rev-vdW-DF2 run on In2Cu2O2SSe (space group P4mm, tetragonal) finished: E_f = -0.74 eV per atom
PET-OMAD-S (machine-learned potential) run on Ag6Au2Sb (space group Immm, orthorhombic) finished: E_f = 0.02 eV per atom